Compound & Symmetry & Functional & Mean atomic volume [Å³/atom] \\
\hline
Br$_2$Sr$_2$Te & R-3m & HSE06+D3 & 38 \\
LaMgPdSi$_2$ & F222 & WC & 19 \\